DFT results

| Compound | Space group | Method | Result |
|---|---|---|---|
| YAu4Ga2Al | R-3m | r²SCAN | Y-4d N(E$_{F}$) per eV per Y atom 0.67; Au-5d N(E$_{F}$) per eV per Au atom 0.086; Ga-4s N(E$_{F}$) per eV per Ga atom 0.054; Ga-4p N(E$_{F}$) per eV per Ga atom 0.40; Al-3p N(E$_{F}$) per eV per Al atom 0.29 |
| Y$_{3}$Ag$_{2}$Sn | No. 65 | r²SCAN | Y-4d N(E$_{F}$) per eV per Y atom 1.13; Ag-4d N(E$_{F}$) per eV per Ag atom 0.080; Sn-5s N(E$_{F}$) per eV per Sn atom 0.017; Sn-5p N(E$_{F}$) per eV per Sn atom 0.39 |